Simulation summary

At the GGA-PBEsol level, TiPdGe (space group F-43m) shows an a-axis length of 5.884 Å, a density ρ of 7.399 g/cm³ and a mean nearest-neighbour distance of 2.548 Å.
At the r²SCAN level, the Nb-W-Al compound Nb3WAl2 (space group P4/mmm) shows an a-axis length of 3.374 Å, a c of 8.832 Å, a density ρ of 8.530 g/cm³, a mean nearest-neighbour distance of 2.798 Å and an average distance from Nb to its 8 nearest neighbors of 2.803 Å.
According to r²SCAN, the Ta-V compound Ta5V (space group Cmmm) (+1.5% isotropic strain within the (010) plane) has an a-axis length of 4.693 Å, a cell length b of 13.55 Å, a c of 3.307 Å, a density ρ of 15.09 g/cm³, a mean nearest-neighbour distance of 2.761 Å and a shortest Ta–X distance (X in the first shell) of 2.715 Å.
At the HSE level, As2 Ba1 Ge1 O8 (space group C2/m) shows an a-axis length of 8.183 Å, a cell length b of 5.316 Å, a c of 7.840 Å, a density ρ of 4.763 g/cm³ and an angle between the a and c axes of the conventional cell of 94.25 degrees.
According to r²SCAN, HfCoZn (space group Cmcm) (+0.75% uniaxial strain along [100]) has an a-axis length of 4.014 Å, a cell length b of 8.843 Å, a c of 5.017 Å, a density ρ of 11.29 g/cm³, a mean nearest-neighbour distance of 2.557 Å and a shortest Zn–X distance (X in the first shell) of 2.508 Å.
At the r²SCAN level, the cobalt nickel silicide Co3NiSi8 (space group Pm-3m) shows an a-axis length of 5.324 Å, a density ρ of 5.063 g/cm³, a mean nearest-neighbour distance of 2.301 Å, a shortest Co–X distance (X in the first shell) of 2.299 Å and a longest center-to-vertex distance in the Co coordination polyhedron of 2.299 Å.
According to HSE, Ag2 Ba2 S2 Se1 (space group C2/m) (+3% isotropic strain within the (001) plane) has an a-axis length of 15.53 Å, a cell length b of 4.588 Å, a c of 6.220 Å, a density ρ of 4.944 g/cm³, a mean nearest-neighbour distance of 2.759 Å and a shortest Ba–X distance (X in the first shell) of 3.112 Å.
At the r²SCAN level, the cadmium selenide CdSe (space group Fm-3m) shows an a-axis length of 5.691 Å, a density ρ of 6.896 g/cm³, a mean nearest-neighbour distance of 2.846 Å, a shortest Se–X distance (X in the first shell) of 2.846 Å and a longest center-to-vertex distance in the Se coordination polyhedron of 2.846 Å. In the lab, CdSe (P63mc) shows a density of 5.66 g/cm³.